Computed values

At the r2SCAN level, TiN(001)/m-ZrO₂(010)/TiN(001) stack with an interstitial H (3.6 angstrom beneath interface no. 2 within the electrode, 9.2×10¹³ per square centimetre) (remark: one site in one model; only its sign was checked against measurements) shows a Δφbn (positive if EWF rises) of 0.03 eV.

At the PBEsol level, interstitial H in a stack of amorphous Al₂O₃ between Mo(110) electrodes with 6.2 more O per nm² (3.3 angstrom beneath interface no. 1 within the electrode, 8.9×10¹³ per square centimetre) (remark: one site in one model; only its sign was checked against measurements) shows a Δφbn (positive if EWF rises) of -0.03 eV.